Computed values

## amorphous SiO2 surface with an OH density of 4.1 nm⁻², dichlorodimethylsilane adsorbed, supercell area of 1.45 nm²
ωB97M-V//r2SCAN+rVV10 results
remark: not checked against measurements; one patch of a glass that a learned potential made; the slab has a lower form
adsorption energy of the intact molecule, negative when bound: -0.82 eV